At the DFT-r2SCAN level, YCr2Fe2 [I4/mmm, #139] shows a ΔHf of 0.31 eV per atom. According to r²SCAN shifted to the HSE06 gap, KRhAs2O7 [P-1, #2] has a long-wavelength refractive index of 1.89, a high-frequency dielectric constant ε∞ of 3.58, a n at 589 nm of 1.94, a static electronic birefringence of 0.058, a birefringence (λ = 589 nm) of 0.068 and an Abbe no. of 22. According to r²SCAN+U, SrNi2V2O8 [I4_1cd, #110] has a mean Ni spin magnetic moment including the spin polarization it induces of 2 μB. At the DFT-r2SCAN level, Y4MgIr [F-43m] shows an interband part of Im ε(ω) at a photon energy of 0.5 eV of 71, an interband part of Im ε(ω) at a photon energy of 0.75 eV of 40, an interband part of Im ε(ω) at a photon energy of 1 eV of 39, an interband part of Im ε(ω) at a photon energy of 1.25 eV of 27, an interband part of Im ε(ω) at a photon energy of 1.5 eV of 20 and an interband part of Im ε(ω) at a photon energy of 2 eV of 19. At the DFT-r2SCAN level, Mg2IrGa3 [R-3m, #166] shows a NN Ir–Ga separation of 2.57 angstrom and a NN Mg–Ga separation of 2.96 angstrom. At the DFT-r2SCAN level, ZrPtAuZn [F-43m, #216] shows a n(Zn 3d) per atom summed over filled states of 10 and a barycentre of the filled part of the Zn 3d band referenced to the Fermi energy of -7.54 eV. At the DFT-r2SCAN level, Sr2ZnMnO2S2 [P3m1, #156] shows an atomic volume of 19.5 Å³ per atom. At the DFT-HSE06 level, CeYAs2 [R-3m] shows a calculated energy band gap of 0.00 eV. At the DFT-r2SCAN level, PaTi6Sn4 [R-3m, #166] shows an average QTAIM atomic volume of Pa of 23.8 Å³, an average QTAIM atomic volume of Ti of 13.9 Å³ and an average QTAIM atomic volume of Sn of 28.7 Å³. According to DFT-HSE06, Ba5PdI4 [C2/m, #12] has a maximum absolute local magnetic moment on Ba (atomic-sphere integration) of 0.17 μB. At the DFT-r2SCAN level, SrIr2GaGe [P4/nmm] shows a n(Ir 5d) per atom summed over filled states of 8.2, a barycentre of the filled part of the Ir 5d band referenced to the Fermi energy of -2.78 eV, a n(Ga 4s) per atom summed over filled states of 1.2, a barycentre of the filled part of the Ga 4s band referenced to the Fermi energy of -6.88 eV, a n(Ga 4p) per atom summed over filled states of 2.1 and a barycentre of the filled part of the Ga 4p band referenced to the Fermi energy of -3.71 eV. According to r²SCAN shifted to the HSE06 gap, K3Tl2InO6 [C2/m, #12] has a long-wavelength refractive index of 2.03, a high-frequency dielectric constant ε∞ of 4.12, a n at 589 nm of 2.12, a static electronic birefringence of 0.125, a birefringence (λ = 589 nm) of 0.145 and a photon energy hν at the 1 per micron onset of direct absorption of 3.02 eV. According to r²SCAN+rVV10, LaSnSe [P4/nmm, #129] has an unscreened free-electron (Drude) plasma energy of 4.86 eV, a smallest principal value of unscreened ħω_p of 1.27 eV, a lowest plasmon excitation energy of 13.92 eV, a solar absorptance of an opaque sample of 51 %, a T_vis of a 10 nm film of 53 % and a hyperbolic spectral bandwidth Δ(ħω) of 0.65 eV. At the DFT-r2SCAN level, Au3Bi [Pmmn, #59] shows a ratio of absorption cross-section to particle volume for a small sphere suspended in water at wavelengths of 400 to 700 nm of 14 μm²/μm³ and a ratio of absorption cross-section to particle volume for a small sphere suspended in water at wavelengths of 700 to 1350 nm of 4.1 μm²/μm³. At the DFT-r2SCAN level, TaNb5Sn2 [P-4m2] shows a N(EF) of 1.18 per eV per atom. At the DFT-HSE06 level, RbMg3CdSb3 [Pmm2, #25] shows a calculated energy band gap of 1.19 eV. According to DFT-r2SCAN, NaLi3Ru2O6 [C2/m, #12] has an electric field gradient Vzz at Na of -0.51 ×10²¹ V/m², a Na-site field-gradient asymmetry parameter of 0.45, a Na quadrupolar coupling magnitude of 1.28 MHz, a highest nuclear quadrupole resonance frequency of sodium of 0.662 MHz, an electric field gradient Vzz at Ru of -5.50 ×10²¹ V/m² and a Ru-site field-gradient asymmetry parameter of 0.26. According to r²SCAN+rVV10, KPbYCl6 [P-31c] has a calculated minimum vertical gap between the valence and conduction bands of 5.05 eV and a calculated Eg^SOC of 4.17 eV. At the DFT-r2SCAN level, TiCrSi2 [Pbam, #55] shows an atomic volume of 13.3 Å³ per atom. At the r²SCAN+U shifted to the HSE06 gap level, CsCrV2O7 [P2/c, #13] shows a n(589 nm) at 48° from c of 2.11, a principal refractive index at 589 nm (37° from a) of 2.20 and a real part of the refractive index for E ∥ b at 589 nm of 2.31. At the DFT-r2SCAN level, Sc6Ni2Sb [Immm, #71] shows a N(EF) of 0.76 per eV per atom. According to DFT-r2SCAN, Ti5Au [Cmmm, #65] has a n(Ti 3d) per atom summed over filled states of 2.9, a barycentre of the filled part of the Ti 3d band referenced to the Fermi energy of -1.18 eV, a n(Au 5d) per atom summed over filled states of 9.5 and a barycentre of the filled part of the Au 5d band referenced to the Fermi energy of -5.21 eV. According to DFT-r2SCAN, TlAlP2S7 [C2, #5] has a NN P–S separation of 2.02 angstrom, a NN Al–S separation of 2.40 angstrom and a NN Tl–S separation of 3.38 angstrom. According to r²SCAN+rVV10, MnPd2Te3 [P21/m] has a mean net atomic charge of Mn from Bader analysis of 0.93 e, a mean net atomic charge of Pd from Bader analysis of -0.31 e and a mean net atomic charge of Te from Bader analysis of -0.10 e.